First-principles data

Formula, Symmetry, Functional, Remark, Energy relative to the composition-weighted average of KAgZn3O4 and KAgZn3S4 in their Cm forms [meV per atom]
KAgZn3S2O2, "Cm, no. 8", DFT-HSE06, doubtful: the cell and its end members may not have kept one structure, 72.84